Calculated properties

With B3LYP-D4/C-PCM with no outer waters, we obtain for aqueous [Sb(C2H4NO2)2(OH)(H2O)] (distorted pentagonal pyramidal, singlet, ligand bound by 2 amine N and 2 carboxyl O; ligand, in any protonation state: glycinate) a r(O–H) for the most positive H of 0.971 Å, a zero-point energy of 463.8 kJ/mol and a number of atoms directly bonded to the antimony atom of 6.